DFT results

According to HSE06, Ti2NbCu6Al3 (P4/mmm, no. 123) (-0.5% biaxial strain in the (001) plane) has an atomic volume of 14 Å3/atom.